α-quartz SiO₂ (#154), defect pair of Zr at the Si position and a Li interstitial (Zr_{Si}–Liᵢ), net spin moment: 1 μB for charge 0, 0 μB for charge -1 / DFT (r2SCAN) (remark: one vibration describes it poorly; such values missed their lab check) / Huang–Rhys S of the final charge state 0 after a vertical transition at the geometry of charge state -1 55 / effective phonon energy ħΩ in charge state 0, along the 0/-1 configuration coordinate 58 meV / effective phonon energy ħΩ in charge state -1, along the 0/-1 configuration coordinate 39 meV / spectral width of the emission at T = 0 K (h⁺ capture, initial q = -1) 0.53 eV